compound, space group, functional, result
Sr3O2(O2), Cm, r2SCAN, formation energy -2.57 eV per atom
LiAlSb, P-3m1, r2SCAN+rVV10, net magnetic moment 0.00 μB per atom
PbZnTe2, R3m, r2SCAN+rVV10, volume 32.5 Å³ per atom
Sc6N2H7, P-31m, r2SCAN, volume 10.0 Å³ per atom